Calculated properties

formula, space group, functional, bulk modulus B0 [GPa]
Cd4BrCl7, Pm, PET-OMAD-S+D3(BJ) (machine-learned potential), 25